Computed values

CdAl<sub>4</sub>Sb<sub>4</sub>S [R3m, no. 160] | r²SCAN+rVV10 | G 29 GPa | modulus of elasticity 74 GPa
TlHoTe<sub>4</sub> [P4/nbm, no. 125] | r2SCAN | G 19 GPa | modulus of elasticity 47 GPa
TlBaAg<sub>2</sub>Te<sub>4</sub> [I4mm, no. 107] | r²SCAN+rVV10 | G 17 GPa | modulus of elasticity 44 GPa
AgSb<sub>3</sub> [R-3m, no. 166] | r²SCAN+rVV10 | G 25 GPa | modulus of elasticity 66 GPa
LiNiZn3 [Cmcm] | r2SCAN | G 42 GPa | modulus of elasticity 111 GPa
BaCaCrF7 [P21/c] | r²SCAN+U | G 24 GPa | modulus of elasticity 64 GPa
MgAl<sub>2</sub>SiN<sub>4</sub> [Pmn2<sub>1</sub>, no. 31] | r2SCAN | G 123 GPa | modulus of elasticity 306 GPa
eta-AuSn<sub>4</sub> [Ccce, no. 68] | r2SCAN | G 13 GPa | modulus of elasticity 36 GPa; vs measured: AuSn4 (phase not stated): Young's modulus = 71 GPa (resonance)